We ran PBEsol on PtPd8Sn2 [Immm] and found that its lowest zone-center optical phonon frequency (negative if imaginary) is 61.29 cm-1.
When the Co_Al defect (next to 1 N) in Al2In6N5P3 [P1, triclinic] (1/4 substitution) is calculated with r2SCAN, the energy of substitution is 2.44 eV.